DFT results

[DFT-r2SCAN] TiCrC₂ (R3̄m, No. 166), (112̄0)-plane biaxial strain: -0.8%: density of states within about 0.2 eV of the Fermi level = 0.442 states/eV per atom, mean Fermi velocity = 3.139 10⁵ m/s
[DFT-r2SCAN] MgZn₂O₃ (Cm, No. 8), (100)-plane biaxial strain: +2.4%: mean electron mass = 0.25 electron masses
[MACE-MPA-0 (machine-learned potential)] CuPt-ordered GaP₀.₅As₀.₅, (0001)-plane biaxial strain: -1%: energy relative to the unstrained cell = 2.241 meV/atom, mean in-plane stress, positive in tension = -1.640 GPa
[DFT-r2SCAN] Na₃SbSeS₃ (R3m, No. 160): hole mass (harmonic mean over directions) = 0.940 m_e
[DFT-PBEsol] Mg3PAs (Pmm2): calculated smallest direct gap = 1.189 eV
[DFT-r2SCAN] Co4Pb2O9F2 (C2/m): largest spin moment on one atom = 2.410 μB
[DFT (LDA)] InGa₃Te₂Se₂ (P3m1, No. 156): volume = 27.6 Å³ per atom
[DFT (LDA)] Co₃In₂S₂ (R3̄m, No. 166): density of states within about 0.2 eV of the Fermi level = 0.737 states/eV per atom
[HSEsol] TaVO₅ (P2/m, No. 10), (001)-plane biaxial strain: +1%: calculated smallest direct gap = 2.586 eV
[HSE06@PBE] SiCO₄ (Cmmm, No. 65), external pressure of 8 GPa: calculated band gap = 4.08 eV
[r2SCAN+D4] BiSbS3 (C2), +1% biaxial strain in the (001) plane: calculated smallest direct gap = 1.747 eV
[MACE-MPA-0 (machine-learned potential)] 3C-silicon carbide, ε_biax = +1.5% in the (001) plane, all other strains zero: energy relative to the unstrained cell = 7.196 meV/atom, mean in-plane stress, positive in tension = 7.097 GPa
[DFT-PBEsol] CsLiSnN₂ (P4̄m2, No. 115), (001)-plane biaxial strain: +0.5%: lattice constant a = 3.763 Å, lattice constant c = 6.754 Å, density = 4.976 g/cm³, mean distance to the nearest neighbour = 2.303 Å, shortest distance from Cs to its first shell of neighbours = 3.062 Å, longest distance from Cs to its first shell of neighbours = 3.763 Å
[DFT-PBEsol] cristobalite-type boron arsenate (I4̄, No. 82), (110)-plane biaxial strain: -1.5%: static permittivity = 5.8
[PET-OMat-S (machine-learned potential)] VW₂MoSi₈ (Cmmm, No. 65) (remark: without LO-TO splitting): top optical phonon = 437 cm⁻¹
[SevenNet-0+D3(BJ) (machine-learned potential)] Li6LaYP4 (P2/m) (remark: without LO-TO splitting): top optical phonon = 436 cm⁻¹